{"formula": "gallium nitride", "case": "Mn(Ga)–V(N) complex, net spin 4 μB at charge +1 and 5 μB at charge 0, in a metastable form at charge +1", "xc": "HISS", "remark": "the carrier changes its orbital on the way; from an extrapolated curve; such barriers missed their lab check, and real ones can be far lower", "classical hole trapping barrier from configuration-coordinate potential energy curves, defect charge 0 before capture [eV]": 0.04}
{"formula": "uncovered (111) face of aluminum", "case": "C atom (bonded to 2 O, and to Al of the surface) of intact adsorbed CO2, coverage 0.91 per nm²", "xc": "r2SCAN ΔSCF on r2SCAN+rVV10 geometries", "remark": "its lab check passed, but had no case like this; at best metastable, as a reacted form is lower", "binding energy of the C 1s photoemission line (zero at the Fermi level, calibrated using one measured line) [eV]": 285.93}